r²SCAN run on Cs3Au3P2 in R-3m finished: net spin moment = 0.0 μB per atom
r²SCAN run on ScTi3CN3 in Pm-3m finished: net spin moment = 0.0 μB per atom